Computed values

r²SCAN+U predicts that monoclinic LiCr3O8 (C2/m, monoclinic) has a m_e*[010] of 2.9 mₑ, an electron effective mass along an axis tilted 16 degrees from [101] of 4.3 mₑ and a conduction-band effective mass along the [10−1] axis of 11 mₑ.
r²SCAN gives Mg4Au3Ga (P4/mmm) an ε_2^inter(0.5 eV) of 67, an ε_2^inter(0.75 eV) of 39, an ε_2^inter(1 eV) of 46, an ε_2^inter(1.25 eV) of 34, an ε_2^inter(1.5 eV) of 25 and an ε_2^inter(2 eV) of 9.4.
r²SCAN+U predicts that orthorhombic Na2PbNiF8 (Cmmm, orthorhombic) has an absolute value of the spin moment μ_S at the Ni site (SOC included) of 1.71 Bohr magnetons.
r²SCAN gives tetragonal TiMnPt2 (P4/mmm, tetragonal) an E_form of -0.86 eV atom⁻¹.
r²SCAN+rVV10 gives tetragonal CuIn4AlSe8 (P-42m, tetragonal) a volume per atom of 26.8 Å^3/atom.
r²SCAN+U gives BaCaVO(PO4)2 (P21/c) a N_V (300 K) of 7.6e+20 cm^-3, a valence-band separation E_v1 − E_v2 within the VBM spin channel of 0.00 eV and an energy offset to the valence-band maximum of the other spin channel of 1.42 eV.
r²SCAN+rVV10 gives C8H16HgN6S2 (C2/c) an average net Bader charge per Hg atom of 0.74 e, an average net Bader charge per C atom of 0.63 e, an average net Bader charge per N atom of -1.32 e, an average net Bader charge per H atom of 0.16 e and an average net Bader charge per S atom of -0.19 e.
HSE gives tetragonal AgAlSnS4 (I-4, tetragonal) a theoretical energy band gap of 2.75 eV.
r²SCAN+rVV10 predicts that triclinic C12H9CdN3O4 (P-1, triclinic) has a Bader volume averaged over Cd sites of 15.6 Å^3, a Bader volume averaged over C sites of 9.2 Å^3, a Bader volume averaged over O sites of 15.9 Å^3, a Bader volume averaged over N sites of 12.0 Å^3 and a Bader volume averaged over H sites of 6.1 Å^3.
r²SCAN predicts that orthorhombic LaPdIn4 (Cmcm, orthorhombic) has an electron occupation of the 5d subshell per lanthanum atom of 2.2, an occupied La 5d band centre relative to E_F of -2.28 eV, an electron occupation of the 4f subshell per lanthanum atom of 0.2, an occupied La 4f band centre relative to E_F of -1.28 eV, an electron occupation of the 4d subshell per palladium atom of 9.3 and an occupied Pd 4d band centre relative to E_F of -3.52 eV.
r²SCAN predicts that Ba2Au6GeSb (C2/m) has a modulus of the germanium nuclear quadrupole coupling e²Qq/h of 24.6 MHz, a position of the highest-frequency peak in the germanium NQR spectrum of 3.79 MHz, an antimony electric field gradient (V_zz) of 23.3 ×10²¹ V/m², a Sb quadrupolar asymmetry parameter η_Q of 0.63, a modulus of the antimony nuclear quadrupole coupling e²Qq/h of 306 MHz and a position of the highest-frequency peak in the antimony NQR spectrum of 86.0 MHz.
r²SCAN+rVV10 predicts that monoclinic Cs5H3I2 (C2/m, monoclinic) has a nearest-neighbour Cs–H distance of 3.01 Å and a nearest-neighbour Cs–I distance of 3.81 Å.
r²SCAN predicts that L12 TiPd3 (Pm-3m) has a R(450 nm) of 55 %, a R(550 nm) of 69 %, a R(633 nm) of 69 % and a R(650 nm) of 67 %.
HSE gives AuHfN (I4/mmm) a bandgap calculated with spin–orbit coupling (SOC) of 0.00 eV.
r²SCAN predicts that rhombohedral Li4Sc3NpSe8 (R-3m, rhombohedral) has a volume per atom of 21.7 Å^3/atom.
r²SCAN predicts that cubic ZrPtCuIn (F-43m, cubic) has a L* value of 72, an a* coordinate in CIELAB color space of 3, a CIELAB yellow-blue coordinate b* of 0.00 and a CIELAB chroma C* of 3.
r²SCAN predicts that orthorhombic La2Ni2Zn (Cmmm, orthorhombic) has an unscreened Drude plasma energy of 3.87 eV, a smallest principal Drude plasma energy ħω_p of 2.94 eV, a lowest-energy plasmon of 12.34 eV, a plasmonic figure of merit −ε′/ε″ at 633 nm of 0.36, a percentage of solar radiation absorbed by an opaque slab of 37 % and a visible light transmission (VLT) through a 10 nm film of 25 %.
r²SCAN+rVV10 predicts that CaCuBi2 (P4/nmm) has an electron occupation of the 3d subshell per copper atom of 9.8, an occupied Cu 3d band centre relative to E_F of -3.05 eV, an electron occupation of the 6s subshell per bismuth atom of 1.8, an occupied Bi 6s band centre relative to E_F of -10.96 eV, an electron occupation of the 6p subshell per bismuth atom of 3.9 and an occupied Bi 6p band centre relative to E_F of -2.57 eV.
r²SCAN+U+rVV10 predicts that monoclinic CeMnCl6 (C2/m, monoclinic) has a Ce local moment of 0.12 Bohr magnetons and a Mn local moment of 4.45 Bohr magnetons.
r²SCAN gives orthorhombic SrCu2Zn5 (Immm, orthorhombic) an incompressibility of 65 GPa.
r²SCAN predicts that tetragonal NiRuIr2 (P4/mmm, tetragonal) has a modulus of the ruthenium nuclear quadrupole coupling e²Qq/h of 15.7 MHz and a position of the highest-frequency peak in the ruthenium NQR spectrum of 4.70 MHz.
r²SCAN+rVV10 gives the 119Sn Mössbauer spectrum of CaSn(H2PO2)6 (R-3) a chemical isomer shift of tin relative to SnO2 or CaSnO3 of -0.07 mm/s, a Sn quadrupole splitting of 0.12 mm/s, a tin electric field gradient (V_zz) of -1.47 ×10²¹ V/m² and a Sn quadrupolar asymmetry parameter η_Q of 0.00.
r²SCAN gives V2Mo5Cr (Pbam) a Bader volume averaged over V sites of 10.9 Å^3, a Bader volume averaged over Mo sites of 16.4 Å^3 and a Bader volume averaged over Cr sites of 12.9 Å^3.
r²SCAN predicts that rhombohedral AgTi4Se8 (R-3m, rhombohedral) has a Bader volume averaged over Ag sites of 20.1 Å^3, a Bader volume averaged over Ti sites of 9.7 Å^3 and a Bader volume averaged over Se sites of 30.7 Å^3.
r²SCAN gives RhPtCu2 (C2/m) a Rh 4d contribution to N(E_F) in states per eV per Rh atom of 1.76, a Pt 5d contribution to N(E_F) in states per eV per Pt atom of 0.71 and a Cu 3d contribution to N(E_F) in states per eV per Cu atom of 0.37.
r²SCAN predicts that monoclinic Ba8PdPtAu2 (P2/m, monoclinic) has an elastic constant C44 of 10.5 GPa, an elastic constant C55 of 11.7 GPa, an elastic constant C66 of 9.5 GPa, an elastic constant C15 of 0.1 GPa, an elastic constant C25 of 0.8 GPa and an elastic constant C35 of 0.4 GPa.
HSE gives Cs2KPa2O7 (I4/mmm) a theoretical direct band gap of 0.42 eV.
r²SCAN predicts that tetragonal LaSc4Al5 (P4/mmm, tetragonal) has a La 5d contribution to N(E_F) in states per eV per La atom of 0.60, a La 4f contribution to N(E_F) in states per eV per La atom of 0.17, a Sc 3d contribution to N(E_F) in states per eV per Sc atom of 0.51 and an Al 3p contribution to N(E_F) in states per eV per Al atom of 0.18.
r²SCAN predicts that orthorhombic Ta3IrN (Cmcm, orthorhombic) has a DOS at the Fermi level (SOC included) of 0.62 per eV per atom and a SOC-corrected cohesive energy of 7.59 eV atom⁻¹.
r²SCAN predicts that tetragonal LaHfIn6 (P4/mmm, tetragonal) has an unscreened Drude plasma energy of 5.04 eV, a smallest principal Drude plasma energy ħω_p of 4.90 eV, a lowest-energy plasmon of 12.17 eV, a plasmonic figure of merit −ε′/ε″ at 633 nm of 0.38, a percentage of solar radiation absorbed by an opaque slab of 31 % and a visible light transmission (VLT) through a 10 nm film of 18 %.
r²SCAN+SOC predicts that orthorhombic Rb7NbAs4 (Pmn21, orthorhombic) has a valence-band spin splitting of 6 meV, a spin-splitting parameter α of the valence band of 0.13 eV Å and a conduction-band spin splitting of 13 meV.
r²SCAN predicts that orthorhombic Sc3Pt4Sn4 (Immm, orthorhombic) has a L* value of 75, an a* coordinate in CIELAB color space of 1, a CIELAB yellow-blue coordinate b* of 0.00 and a CIELAB chroma C* of 1.